Calculated properties

formula & case & functional & remark & energy relative to the polar phase [meV per 10-atom cell] \\
\hline
CuInP2S6 (monolayer, structure type CuInP2S6) & at +1% biaxial strain, in a form with the mobile ion in the middle plane, moved towards the other metal, on the polar form's lattice & r²SCAN & not checked against measurements & 275.27 \\
CuInP2S6-type monolayer of CuInP2Se6 & in a form with the mobile ion in the middle plane, moved towards the other metal, on the polar form's lattice & r²SCAN & not checked against measurements & 126.88 \\